| compound | space group | case | theory | remark | substitution energy [eV] |
|---|---|---|---|---|---|
| YTi2Ga4 | I4/mmm, No. 139 | Al atom occupying a Ga lattice site (AlGa), 1 in 16 | LDA | - | 0.27 |
| SnSi3 | P-4m2 | As substituting for Sn, 1 in 8 | PBE | doubtful | 0.17 |
| Ga2Al3As3Sb2 | Cm, No. 8 | Si atom occupying an Al lattice site (SiAl) (site 2 of 3), 1 in 9 | PBEsol | doubtful | 1.50 |
| LiSiNO | Pca21 | Mn substituting for Li, 1 in 8 | PBEsol | - | 4.31 |
| Th3B2C3 | P2/m, No. 10 | S atom occupying a B lattice site (SB), 1 in 8 | r2SCAN | - | -0.83 |
| Ga5Al3As8 | P3m1, No. 156 | Ge atom occupying a Ga lattice site (GeGa) (site 5 of 5), 1 in 15 | r2SCAN+D3(BJ) | doubtful: it includes the strain energy of another functional's geometry | 1.62 |
| YSc3AlN5 | Cm | O substituting for N (next to 4 Sc and 2 Y), 1 in 15 | r2SCAN | - | -3.01 |
| TaW2N3 | P-6m2 | F substituting for N (next to 6 W), 1 in 12 | rVV10 | doubtful: it includes the strain energy of another functional's geometry | 0.83 |
| Pt4GeSi | C2/m, No. 12 | Zn atom occupying a Si lattice site (ZnSi), 1 in 4 | PW91 | doubtful: it includes the strain energy of another functional's geometry | 1.26 |
| Hf2TiN3 | C2/m, No. 12 | Cl atom occupying a N lattice site (ClN) (site 2 of 2), 1 in 15 | PBEsol | - | 4.82 |
| In3NAs2 | P3m1 | S substituting for N, 1 in 4 | SevenNet-l3i5 (machine-learned potential) | - | -2.61 |
| zeta′-Au5Sn | - | Cd atom occupying a Sn lattice site (CdSn), 1 in 4 | r2SCAN | doubtful: it includes the strain energy of another functional's geometry | -0.30 |
| Al4PAs3 | Pmm2, No. 25 | Te atom occupying an As lattice site (TeAs) (site 2 of 2), 1 in 12 | PET-OMat-S (machine-learned potential) | - | 0.54 |
| AlSb | F-43m | As substituting for Sb, 1 in 16 | revTPSS | doubtful: it includes the strain energy of another functional's geometry | -0.56 |
| Ba3SrS4 | Pm-3m, No. 221 | La atom occupying a Sr lattice site (LaSr), 1 in 4 | PBE | doubtful | 0.38 |
| HfSiC2 | R3m | B substituting for Si, 1 in 7 | WC | doubtful: it includes the strain energy of another functional's geometry | 3.39 |
| Sr2HfTiO6 | I4/m, No. 87 | Ga atom occupying a Ti lattice site (GaTi), 1 in 4 | BLYP | doubtful: it includes the strain energy of another functional's geometry | 6.58 |
| Li4NaF5 | I4/mmm | Zn substituting for Li (site 1 of 2), 1 in 20 | PBE+D3(BJ) | doubtful: it includes the strain energy of another functional's geometry | 5.17 |
| In2GaAlSb4 | P-4m2 | Si substituting for Ga, 1 in 4 | PBEsol | doubtful | 1.10 |
| Ge3Si3N8 | P-6, No. 174 | S atom occupying a N lattice site (SN) (next to 3 Ge), 1 in 16 | PBEsol | - | 3.53 |
| Hf6C5 | C2/m | B substituting for C (site 3 of 3), 1 in 15 | PBEsol | - | 1.29 |
| CoNiSi4 | Pmmn, No. 59 | Ga atom occupying a Si lattice site (GaSi) (10-fold site), 1 in 16 | SevenNet-l3i5 (machine-learned potential) | - | 0.31 |
| Ti4InAlC2 | P-6m2, No. 187 | S atom occupying a C lattice site (SC), 1 in 8 | PBE | doubtful: it includes the strain energy of another functional's geometry | 0.05 |
| Zr4AlPb | P-6m2, No. 187 | Hf atom occupying a Zr lattice site (HfZr) (next to 2 Al, 3 Pb and 6 Zr), 1 in 24 | PBEsol | - | 0.28 |
| Mn5Si3-type Ti5Si3 | - | Ge atom occupying a Si lattice site (GeSi), 1 in 12 | PET-MAD-S 1.6 (machine-learned potential) | - | 0.14 |
| CsRbO6Cl2 | R3m, No. 160 | Te atom occupying a Cl lattice site (TeCl) (site 2 of 2), 1 in 6 | MACE-MPA-0+D3(BJ) (machine-learned potential) | - | -1.78 |
| B2AlAsSb2 | P3m1, No. 156 | Ge atom occupying an As lattice site (GeAs), 1 in 4 | r2SCAN | doubtful: it includes the strain energy of another functional's geometry | 1.40 |
| Pb5S2Se3 | C2/m, No. 12 | Bi atom occupying a Pb lattice site (BiPb) (next to 3 S and 3 Se), 1 in 15 | PBE | - | 0.93 |
| rhombohedral perovskite KNbO3 | - | Ir atom occupying a Nb lattice site (IrNb), 1 in 9 | LDA | doubtful: it includes the strain energy of another functional's geometry | 7.08 |
| c-BN | - | Si atom occupying a N lattice site (SiN), 1 in 27 | PBE | doubtful: it includes the strain energy of another functional's geometry | 11.19 |
| TaNbO5 | Pm | Ti substituting for Nb, 1 in 4 | PBE | - | 0.97 |
| PtNi3Al4 | P4/mmm, No. 123 | Cu atom occupying a Ni lattice site (CuNi) (site 1 of 2), 1 in 12 | PBE | - | 0.82 |